{"formula": "MgBa₂S₂Br₂", "sg": "I4/mmm", "case": "(100) in-plane biaxial strain of +2%", "xc": "PBEsol", "remark": "without LO-TO splitting", "highest zone-center phonon [cm-1]": 406}